InTeI (P2_1/c, monoclinic) by HSE06 -> calculated least direct gap 2.41 eV
Na2AgAsI6 (R-3) by HSE06 -> calculated least direct gap 2.68 eV
Pb(BF4)2 (P-4, tetragonal) by HSE06 -> calculated least direct gap 7.18 eV
Li2ZnGe (F-43m, cubic) by r²SCAN -> calculated least direct gap 0.98 eV
PbZr(AsO4)2 (C2/m, monoclinic) by HSE06 -> calculated least direct gap 5.26 eV
CsKNa2Te2 (P4mm, tetragonal) by HSE06 -> calculated least direct gap 2.80 eV
MgInCl3 (Pnma, orthorhombic) by HSE06 -> calculated least direct gap 2.69 eV
molybdenum sulfoselenide (R3m, rhombohedral) by r2SCAN+rVV10 -> calculated least direct gap 1.62 eV